[r2SCAN meta-GGA] DyAgSe2 (P212121): max. thickness-shear k² = 0.2 %, largest effective transverse piezoelectric coefficient of a clamped film = 0.11 C m⁻², highest figure of merit for piezoelectric energy harvesting = 0.08 GPa
[r²SCAN+rVV10] Sr2GeSe2S2 (Ama2, no. 40), at a temperature of 300 K: lattice thermal conductivity = 1.1 W m⁻¹ K⁻¹, isotopically pure lattice thermal conductivity = 1.1 W m⁻¹ K⁻¹, lattice thermal conductivity including grain-boundary scattering (100 nm grains) = 0.85 W m⁻¹ K⁻¹, thermal diffusivity due to phonons = 0.76 mm²/s, isochoric heat capacity per unit volume = 1.45 MJ/(m³ K), anharmonic linewidth/frequency (heat-capacity-weighted, %) = 2.4
[r2SCAN meta-GGA] langasite-type Ba3Zn3(TeO6)(PO4)2 (remark: without LO-TO splitting): highest phonon wavenumber at q = 0 (without LO–TO splitting) = 1064 cm^-1
[r²SCAN+SOC] SrAgAs (P63/mmc), electrons (remark: The undoped crystal's own electrons and holes change the coefficient by 10 μV/K or more up to 10¹⁸ per cm³ at 600 K and up to 10¹⁹ at 900 K, and the second set's often at heavier doping and lower temperature too. Those values hang on the gap, and on giving electrons and holes the same relaxation time. r2SCAN usually makes a gap too narrow. HSE06 gives these bands a gap of 0.32 eV): Seebeck coefficient at 600 K and a carrier concentration of 1e+18 cm⁻³ = -108 uV/K, Seebeck coefficient at 600 K and a carrier concentration of 1e+19 cm⁻³ = -102 uV/K, Seebeck coefficient at 600 K and a carrier concentration of 1e+20 cm⁻³ = -123 uV/K
[r²SCAN+U] indium aluminum vanadium oxide In2AlVO6 (R3, no. 146): 1D u_rms(In) at 0 K = 0.033 Å, 1D u_rms(Al) at 0 K = 0.043 Å, 1D u_rms(V) at 0 K = 0.036 Å, 1D u_rms(O) at 0 K = 0.052 Å
[r²SCAN+rVV10] 2H-lanthanum dibromide, at a temperature of 600 K: median speed of heat-carrying phonons along the lowest-κ direction = 0.92 km/s, median lifetime of heat-carrying phonons along the direction of lowest thermal conductivity = 14 ps
[r²SCAN+U] bismuth nickel iridium oxide BiNiIrO6 (P42nm, no. 102), at a temperature of 300 K: percentage ratio of third-order to harmonic forces under classical thermal sampling = 14, four-phonon percentage of the total scattering rate of heat-carrying phonons = 5, Wigner coherence term as a percentage of total κL = 2
[HSE06+SOC] hemimorphite (Zn4Si2O7(OH)2·H2O), electron transport: Seebeck coefficient at 300 K and a carrier concentration of 1e+18 cm⁻³ = -386 uV/K, Seebeck coefficient at 300 K and a carrier concentration of 1e+19 cm⁻³ = -197 uV/K, Seebeck coefficient at 300 K and a carrier concentration of 1e+20 cm⁻³ = -60 uV/K
[HSE06+SOC] cubic K2LiAlF6 (Fm-3m, no. 225), electron transport: Seebeck coefficient at 300 K and a carrier concentration of 1e+18 cm⁻³ = -418 uV/K, Seebeck coefficient at 300 K and a carrier concentration of 1e+19 cm⁻³ = -226 uV/K, Seebeck coefficient at 300 K and a carrier concentration of 1e+20 cm⁻³ = -75 uV/K
[r²SCAN+U] calcium manganese fluoride Ca4MnF10 (R-3m, no. 166): calculated energy band gap = 5.29 eV
[r2SCAN meta-GGA] Sr3ZnPdO6 (R-3c): ΔE_hull = 0.0 meV per atom, cohesive energy (E_coh) = 4.75 eV per atom, ρ_calc = 5.95 g/cm^3
[r²SCAN+U] NiTi2O5 (Cmcm), at 300 K: median free path of the heat carriers = 57 nm, median phonon group velocity (heat-carrying modes) = 3.8 km/s, median relaxation time of heat-carrying phonons = 12 ps
[r2SCAN meta-GGA] indium gallium phosphide In3GaP4 (P-43m, no. 215), at a temperature of 600 K: median free path of the heat carriers = 220 nm, median phonon group velocity (heat-carrying modes) = 2.4 km/s, median relaxation time of heat-carrying phonons = 78 ps
[r2SCAN meta-GGA] SrGe(BO3)2 (R-3, no. 148), at a temperature of 600 K: lattice thermal conductivity κL in the a direction = 5.6 W m⁻¹ K⁻¹, b-axis lattice thermal conductivity = 5.6 W m⁻¹ K⁻¹, κL along c = 3.2 W m⁻¹ K⁻¹
[r2SCAN meta-GGA] Sr2ScO3Cl (P4/nmm): calculated minimum direct band gap = 4.88 eV
[r2SCAN meta-GGA] magnesium aluminum oxide Mg7Al22O40 (Cm, no. 8): ε(0) = 8.4; vs experiment: Mg0.7Al2.2O4 (alloy, spinel, Fd-3m): static permittivity 7.7 (ceramic, microwave frequency)
[r²SCAN+SOC] BaMg(SO4)2 (R-3, no. 148), holes (remark: The holes are so heavy that they may hop rather than move in bands, which the calculation assumes): maximum S²σ/τ at 300 K = 12 ×10¹⁰ W/(m K² s), maximum S²σ/τ at 600 K = 17 ×10¹⁰ W/(m K² s), maximum S²σ/τ at 900 K = 18 ×10¹⁰ W/(m K² s)
[r²SCAN+rVV10 and r²SCAN] BaLaCuTe2Se (Cmcm, no. 63): mean longitudinal optical phonon energy = 19 meV
[r²SCAN+U and HSE06] barium nickel iridium oxide BaNiIrO6 (P312, no. 149): ε(0) = 14.1
[r2SCAN meta-GGA] Ag3(NO3)2(N3) (Cmc21, no. 36) (remark: signs depend on the cell's orientation): e15 = 0.42 C m⁻², e24 = -0.23 C m⁻², e31 = 0.35 C m⁻², e32 = -0.23 C m⁻², e33 = 0.12 C m⁻²
[r²SCAN and r²SCAN+rVV10] guanajuatite (bismuth(III) selenide): frequency of the highest polar LO mode = 193 cm^-1
[r2SCAN meta-GGA] Be2SnSiP4 (I-4, no. 82): max. thickness-shear k² = 0.1 %, largest effective transverse piezoelectric coefficient of a clamped film = 0.10 C m⁻², highest figure of merit for piezoelectric energy harvesting = 0.1 GPa
[HSE06+SOC] Cs2PdI2Br4 (I4/mmm, no. 139), electron transport: Seebeck coefficient at 300 K and a carrier concentration of 1e+18 cm⁻³ = -442 uV/K, Seebeck coefficient at 300 K and a carrier concentration of 1e+19 cm⁻³ = -250 uV/K, Seebeck coefficient at 300 K and a carrier concentration of 1e+20 cm⁻³ = -102 uV/K, Seebeck coefficient at 300 K and a carrier concentration of 1e+21 cm⁻³ = -27 uV/K
[r²SCAN+rVV10] Hg2SnSiAs4 (I-4, no. 82): 1D u_rms(Hg) at 298 K = 0.174 Å, 1D u_rms(Sn) at 298 K = 0.108 Å, 1D u_rms(Si) at 298 K = 0.100 Å, 1D u_rms(As) at 298 K = 0.117 Å
[r²SCAN+U and PBEsol+U] barium cobalt oxide BaCo3O6 (C2/m, no. 12): ε(0) = 11.8
[r2SCAN meta-GGA] strontium platinum silicide SrPt2Si (P6222, no. 180): root-mean-square Fermi velocity = 0.38 ×10⁶ m/s, electron–phonon coupling-weighted log-average phonon energy ħω_log = 12 meV, ħω̄_2 = 21 meV, λ⟨ω²⟩ = 190 meV², phonon energy at which the cumulative electron-phonon coupling λ(ω) reaches half its total = 11 meV, maximum phonon energy = 58 meV
[r2SCAN meta-GGA] trechmannite (AgAsS2): frequency of the highest polar LO mode = 388 cm^-1
[r²SCAN+SOC] BaTi4O9 (barium tetratitanate) (Pmmn, no. 59), holes (remark: The holes are so heavy that they may hop rather than move in bands, which the calculation assumes): Seebeck coefficient at 600 K and a carrier concentration of 1e+18 cm⁻³ = 839 uV/K, Seebeck coefficient at 600 K and a carrier concentration of 1e+19 cm⁻³ = 641 uV/K, Seebeck coefficient at 600 K and a carrier concentration of 1e+20 cm⁻³ = 443 uV/K, Seebeck coefficient at 600 K and a carrier concentration of 1e+21 cm⁻³ = 247 uV/K
[r2SCAN meta-GGA] CrAsTe (P213, no. 198), at a temperature of 300 K: percentage ratio of third-order to harmonic forces under classical thermal sampling = 16, four-phonon percentage of the total scattering rate of heat-carrying phonons = 4, Wigner coherence term as a percentage of total κL = 1
[r²SCAN and HSE06] barium copper fluoride BaCuF4 (Cmc21, no. 36): frequency of the highest polar LO mode = 566 cm^-1
[r2SCAN meta-GGA] barium bismuth fluoride BaBiF5 (C2/c, no. 15): calculated smallest direct gap including spin–orbit coupling (SOC) = 4.20 eV
[r²SCAN+rVV10] Cu2HgGeTeSe3 (Cm, no. 8): atomic volume = 24.1 A^3/atom